Simulation summary

According to DFT-r2SCAN, Be2TiO4 in Cmmm has a shear modulus of 140 GPa and a Young's modulus of 349 GPa. At the DFT-r2SCAN level, Ac4SbS3 in C2/m shows a shear modulus of 36 GPa and a Young's modulus of 92 GPa. At the r2SCAN+rVV10 level, BeGa2Se4 in I-4 shows a shear modulus of 35 GPa and a Young's modulus of 86 GPa. At the r2SCAN+rVV10 level, CsRbPb2 in I41/acd shows a shear modulus of 7 GPa and a Young's modulus of 17 GPa. According to r2SCAN+rVV10, ThAsS in P4/nmm has a shear modulus of 55 GPa and a Young's modulus of 140 GPa. According to DFT-r2SCAN, Ca2Rh3In in P6_3/mmc has a shear modulus of 35 GPa and a Young's modulus of 94 GPa. According to r2SCAN+rVV10, K3V5O14 in P-1 has a shear modulus of 10 GPa and a Young's modulus of 25 GPa. At the r2SCAN+rVV10 level, AgTe2 in Pa-3 shows a shear modulus of 17 GPa and a Young's modulus of 46 GPa. According to DFT-PBEsol, HfIr6InB in F-43m has a shear modulus of 142 GPa and a Young's modulus of 366 GPa. At the DFT-r2SCAN level, TiSnO3 in P-31c shows a shear modulus of 23 GPa and a Young's modulus of 56 GPa. According to DFT-r2SCAN, NbMo2TcGa3Al17 in P312 has a shear modulus of 99 GPa and a Young's modulus of 236 GPa. At the DFT-r2SCAN level, MgZn4Se5 in P3m1 shows a shear modulus of 26 GPa and a Young's modulus of 68 GPa. At the r2SCAN+rVV10 level, Cu2InGaO4 in P-3m1 shows a shear modulus of 47 GPa and a Young's modulus of 127 GPa. At the DFT-r2SCAN level, La4Rh6O19 in I23 shows a shear modulus of 64 GPa and a Young's modulus of 165 GPa. According to DFT-r2SCAN, Cs2FeO4 in Pnma has a shear modulus of 12 GPa and a Young's modulus of 32 GPa. At the r2SCAN+rVV10 level, half-Heusler LiMgP in F-43m shows a shear modulus of 47 GPa and a Young's modulus of 111 GPa.